Calculated properties

## a Si vacancy near the interface of SiO2 on Si(111), 4.0 Å into the Si from interface 1, at a site bonded to 4 Si
DFT-HSE06 results
remark: one site in one model; shallow levels aren't counted; a nearby site is lower; a lower state of another sort isn't counted
q(E$_F$ = E$_{VBM}$), Si: 0.00 e
stable charge state with the Fermi level at the conduction band minimum of Si: -1 e